Simulation summary

amorphous HfO2 with 6.7 OH per nm², tetrakis(dimethylamido)hafnium adsorbed on a full inhibitor layer of 1-octanethiol (bound by OctSH + OH* → C8H17S* + H2O; 4.2 per nm²), 1.19 nm² cell, gas at 10 Pa
functional: transition-state theory on HSE06-D3(BJ)//r2SCAN+rVV10
remark: not checked against measurements; one patch of a glass that a learned potential made; with estimated vibrations
log10 of the equilibrium fractional coverage by the intact molecule at 250 °C, ignoring reactions: -9.9

clean copper (111) surface, reaction Ru(tmm)(CO)3 → Ru(tmm)(CO)2* + CO* (Ru(tmm)(CO)3 = tricarbonyl(trimethylenemethane)ruthenium) at a full inhibitor layer of 1-octanethiol (bound by OctSH → C8H17S* + ½ H2; 6.1 per nm²), less one molecule per cell,, in-plane cell area 1.48 nm², pressure of the gas 10 Pa
functional: transition-state theory on r2SCAN+rVV10
remark: not checked against measurements; a higher saddle may lie on the way; an unconfirmed saddle; the inhibitors move aside, over an unknown barrier; with estimated vibrations
log10(A / s⁻¹) for the reaction from the adsorbed state at 250 °C: 12.6
log10 of the first-order rate constant for reaction of the adsorbed species, in s⁻¹, at 250 °C: -16.0

Ru(0001) surface covered by disordered RuO₂ with 3.8 OH/nm² (Ru native-oxide model), tricarbonyl(trimethylenemethane)ruthenium adsorbed on a full inhibitor layer of butylphosphonic acid (bound by BuPO3H2 + OH* → PC4H10O3* + H2O; 3.8 per nm²), less one molecule per cell,, cell footprint 1.57 nm²
functional: rev-vdW-DF2//r2SCAN+rVV10
remark: not checked against measurements; its electronic state is in doubt; one patch of a glass that a learned potential made; the reference layer relaxed to a lower form
molecular adsorption energy, E(surface + molecule) − E(surface) − E(molecule): -0.51 eV

wurtzite CoO(0001) with 5.7 bridging OH per nm² (a model of cobalt's native oxide), carrying the product of Mo(CO)6 → Mo(CO)5* + CO, H2 adsorbed, cell footprint 1.40 nm²
functional: transition-state theory on HSE06-D3(BJ)//r2SCAN+rVV10
remark: not checked against measurements
k_B T² d ln k_des/dT for molecular desorption at 250 °C: 0.06 eV
log10 of the rate coefficient for molecular desorption in s⁻¹ at 150 °C: 12.4
log10 of the rate coefficient for molecular desorption in s⁻¹ at 250 °C: 12.6
log10 of the rate coefficient for molecular desorption in s⁻¹ at 350 °C: 12.7
log10 of the rate coefficient for molecular desorption in s⁻¹ at 450 °C: 12.7

bare TiN(100), reaction [C2H5S]* + Mo(CO)6 → [C2H5S]Mo(CO)5* + CO at a full inhibitor layer of ethanethiol (bound by EtSH → C2H5S* + ½ H2; 5.0 per nm²), 1.78 nm² cell, gas at 10 Pa
functional: transition-state theory on optB88-vdW//r2SCAN+rVV10
remark: not checked against measurements; an unconfirmed saddle; its electronic state is in doubt; other bonds change too; with estimated vibrations
log10(net TOF / s⁻¹) at 150 °C, without competing reactions: -14.4
log10(net TOF / s⁻¹) at 250 °C, without competing reactions: -12.0
log10(net TOF / s⁻¹) at 350 °C, without competing reactions: -10.4

amorphous Al2O3 with 7.2 OH per nm², reaction O-H* + InCp → O-In* + CpH (InCp = (cyclopentadienyl)indium) at a full inhibitor layer of aniline (bound by aniline + OH* → C6H6N* + H2O; 4.5 per nm²), less one molecule per cell,, 1.11 nm² cell
functional: rev-vdW-DF2//r2SCAN+rVV10
remark: not checked against measurements; one patch of a glass that a learned potential made; the slab has a lower form
E_TS relative to the separated reactants: 0.59 eV
ΔE‡ (from the adsorbed state): 0.98 eV
change in transition-state energy due to the inhibitor (inhibited − uninhibited, most favorable site on each): 0.63 eV
final-state energy with products adsorbed, relative to reactants at infinite separation: -0.72 eV
ΔE_rxn (separated reactants → separated products): -0.38 eV

non-crystalline SiO₂ with 4.1 surface OH groups per square nanometer, reaction [C4H12NSi]* + Mo(PhEt)2 → [C4H12NSi]Mo(PhEt)* + PhEt (Mo(PhEt)2 = bis(ethylbenzene)molybdenum) at a full inhibitor layer of bis(dimethylamino)dimethylsilane (bound by SiMe2(NMe2)2 + H* → SiC4H12N* + C2H7N; 2.1 per nm²), in-plane cell area 1.45 nm², pressure of the gas 10 Pa
functional: transition-state theory on optB88-vdW//r2SCAN+rVV10
remark: not checked against measurements; from a constrained structure, not a true saddle; one patch of a glass that a learned potential made; the slab has a lower form; with estimated vibrations
log10(net TOF / s⁻¹) at 250 °C, without competing reactions: -11.6
log10(net TOF / s⁻¹) at 350 °C, without competing reactions: -9.8

non-crystalline Ta₂O₅ with 4.7 surface OH groups per square nanometer, reaction O-H* + Ru(cymene)(chd) → O-Ru(cymene)(chd·H)* (Ru(cymene)(chd) = (1,3-cyclohexadiene)(p-cymene)ruthenium), cell footprint 1.27 nm²
functional: rev-vdW-DF2//r2SCAN+rVV10
remark: r2SCAN+rVV10 missed its lab check on barriers; a lower path may exist; one patch of a glass that a learned potential made; the slab has a lower form
ΔE‡ (from the adsorbed state): 0.91 eV
E_TS relative to the separated reactants: -0.29 eV

OH/H-terminated Si₀.₅Ge₀.₅(100) (Si-OH and Ge-H on every dimer, alternating from side to side along the row), reaction O-H* + MoCl5 → O-MoCl4* + HCl, cell footprint 1.22 nm²
functional: HSE06-D3(BJ)//r2SCAN+rVV10
remark: r2SCAN+rVV10 missed its lab check on barriers; its electronic state is in doubt; one random arrangement of the alloy
ΔE‡ (from the adsorbed state): 0.65 eV

OH-terminated wurtzite ZnO(0001) with a bridging hydroxyl density of 5.6 nm⁻², reaction MoO2Cl2 → MoO2Cl* + Cl* at a full inhibitor layer of (dimethylamino)trimethylsilane (bound by SiMe3(NMe2) + H* → SiC3H9* + C2H7N; 2.8 per nm²), cell footprint 1.44 nm²
functional: r2SCAN+rVV10
remark: the polar slab has an unscreened field
reacting Mo-O distance at the transition state: 1.89 Å
reacting Cl-Zn distance at the transition state: 2.45 Å
reacting Mo-Cl distance at the transition state: 2.96 Å
reacting O-Zn distance at the transition state: 2.56 Å

0.25 ML O(hcp)/Ru(0001) in the (2×2) phase, reaction HfCp(NMe2)3 → C11H22HfN3* + H* (by C-H scission, on the surface's metal atoms; HfCp(NMe2)3 = (cyclopentadienyl)tris(dimethylamido)hafnium), cell footprint 1.01 nm²
functional: rev-vdW-DF2//r2SCAN+rVV10
remark: not checked against measurements
reaction energy to the adsorbed products relative to the separated reactants (annealed surface): -1.91 eV

bare Pt(111), reaction Ru(EtCp)(dmpd) → Ru(EtCp)* + dmpd* (Ru(EtCp)(dmpd) = (2,4-dimethylpentadienyl)(ethylcyclopentadienyl)ruthenium), 1.07 nm² cell
functional: RPBE//r2SCAN+rVV10
remark: r2SCAN+rVV10 missed its lab check on barriers; a higher saddle may lie on the way; crowded by its periodic images; its electronic state is in doubt; the saddle may be that of another motion
E_TS relative to the separated reactants: 1.48 eV

clean Cu(111) vs. amorphous Al₂O₃ with 7.2 OH/nm², initial uptake of tetraisopropoxohafnium with no inhibitor, gas-phase precursor at a pressure of 10 Pa
functional: transition-state theory on r2SCAN+rVV10 (no better than guessing on published processes)
remark: this method missed its lab check on sticking probabilities; first steps on ideal surfaces, not a film's selectivity; one patch of a glass that a learned potential made; the slab has a lower form; this approach missed its lab check on selectivity; uptake on Al2O3 may be too high; uptake on Cu(111) may be too high
log10 of the ratio of the uptake rate on Cu(111) to that on Al₂O₃ at 350 °C: 0.0

amorphous WO3 with 4.1 OH per nm² (a model of tungsten's native oxide), carrying the product of O-H* + Ru(dmpd)2 → O-Ru(dmpd)* + Hdmpd, reaction Ru(dmpd)* + H2 → RuH* + Hdmpd, cell footprint 1.46 nm²
functional: optB88-vdW//r2SCAN+rVV10
remark: not checked against measurements; one patch of a glass that a learned potential made; the precursor's own reaction is doubtful
ΔE‡ (from the adsorbed state): 0.36 eV
E_TS relative to the separated reactants: -0.06 eV
final-state energy with products adsorbed, relative to reactants at infinite separation: -0.24 eV

bare W(110), reaction C4H11OSi* → CH3* + C3H8OSi* at a full inhibitor layer of methoxytrimethylsilane (bound by SiMe3(OMe) → SiC4H11O* + ½ H2; 2.7 per nm²), 1.48 nm² cell
functional: r2SCAN+rVV10
remark: this method missed its lab check on layers' densities and losses; other bonds change too; some of the layer's molecules broke further as it was packed; the products may lie far above their lowest places
reaction energy excluding product desorption: -1.74 eV

OH-terminated a-MoO₃ (4.1 OH/nm²) as a model for molybdenum native oxide, bis(ethylcyclopentadienyl)ruthenium adsorbed on a full inhibitor layer of (dimethylamino)trimethylsilane (bound by SiMe3(NMe2) + H* → SiC3H9* + C2H7N; 2.7 per nm²), less one molecule per cell,, in-plane cell area 1.46 nm², pressure of the gas 10 Pa
functional: transition-state theory on optB88-vdW//r2SCAN+rVV10
remark: not checked against measurements; one patch of a glass that a learned potential made; with estimated vibrations
log10 of the equilibrium fractional coverage by the intact molecule at 250 °C, ignoring reactions: -0.7